Calculated properties

Cu on Hf's site in monoclinic HfO2 (P21/c) (net spin 2 μB at charge -1 and 1 μB at charge -2, in a metastable form at charge -1) was studied in HISS + one-dimensional multiphonon theory with HSE06 coupling (remark: the host also self-traps holes; from an extrapolated curve; near or past the s-wave limit, so it only shows fast capture; such values missed their lab check badly, and real capture can be far faster), where its direct multiphonon hole capture cross-section at 300 K, charge state -2 equals 3.3e-14 cm².
The vacancy-Cl pair (VC–ClC) in 4H-CSi (at two h-type C lattice sites, spin moment 1 μB in the +2 charge state and 0 μB in the +1 charge state, the +2 state being metastable rather than the lowest-energy form) was studied in DD-r²SCAN + one-dimensional multiphonon theory with HSE06 coupling (remark: other routes probably dominate; such values missed their lab check badly, and real capture can be far faster), where its σ$_{n}$(T = 300 K) for direct multiphonon capture of an electron at a defect of charge +2 equals 9.5e-22 cm².
Within HISS + one-dimensional multiphonon theory with HSE06 coupling, Ga on Si's site next to interstitial C in diamond cubic Si (Fd-3m) (net spin 0 μB at charge +1 and 1 μB at charge 0, in a metastable form at charge 0) (remark: it has rearranged away from the named sites; one vibration describes it poorly; from an extrapolated curve; near or past the s-wave limit, so it only shows fast capture; such values missed their lab check badly, and real capture can be far faster) is found to have a σ$_{n}$(T = 300 K) for direct multiphonon capture of an electron at a defect of charge +1 of 1.8e-13 cm².